## CaWO4 [I41/a]
r2SCAN meta-GGA results
density: 6.14 g/cm³
energy above competing phases: -135 meV/atom
cohesive energy: 6.44 eV/atom
lab value: density 6 g/cm³ (scheelite, approximate)

## ThRu₂Si₂ [I4/mmm]
r2SCAN meta-GGA results
density: 9.44 g/cm³
cohesive energy: 6.57 eV/atom
states at Fermi level: 0.45 per eV per atom

## WCrP2 [P-6m2]
r2SCAN meta-GGA results
density: 8.69 g/cm³
energy above competing phases: 77 meV/atom
cohesive energy: 4.99 eV/atom
states at Fermi level: 0.26 per eV per atom

## Tl₂ZnGeTe₄ [I4̄2m]
r2SCAN+rVV10 results
density: 7.21 g/cm³
energy above competing phases: -6 meV/atom
cohesive energy: 2.88 eV/atom

## Ba₂Rh₅B₄ [Fmmm]
r2SCAN meta-GGA results
density: 8.35 g/cm³
energy above competing phases: 6 meV/atom
cohesive energy: 5.63 eV/atom
states at Fermi level: 0.44 per eV per atom

## BaCu₄Te₃ [Cmcm]
r2SCAN meta-GGA results
density: 6.70 g/cm³
energy above competing phases: 81 meV/atom
cohesive energy: 3.56 eV/atom

## AcAl₂Si₂ [I4/mmm]
DFT (PBEsol) results
density: 5.61 g/cm³
states at Fermi level: 0.49 per eV per atom

## CaCu₂CdZn₂ [Cmmm]
r2SCAN meta-GGA results
density: 6.53 g/cm³
cohesive energy: 2.52 eV/atom
states at Fermi level: 0.424 per eV per atom